PET-MAD-S 1.6+D3(BJ) (machine-learned potential) gives a NaCl-type strontium oxide(110) slab (d_slab = 9.1 Å) a specific surface energy of 1.6 J/m2.
DFT-LDA predicts that a thin film exposing the (001) face of rubidium fluoride (thickness ≈ 11 Å, K substituted for the outermost Rb) has an E_vac − E_VBM of 6.5 eV.
r2SCAN meta-GGA predicts that barium zirconate (I4/mcm) has an a-axis lattice constant of 5.946 Å and a unit-cell parameter c of 8.417 Å.
PET-OMAD-S (machine-learned potential) predicts that Hf3W3C5N (P31m) has a GH of 148.2 GPa, an aggregate Young's modulus Y (VRH) of 376.4 GPa, an ω_max(Γ) of the simulation cell of 724.9 cm^-1 and a mixing energy relative to HfWN2 and HfWC2 in the P-6m2 structure of -41.69 meV/atom.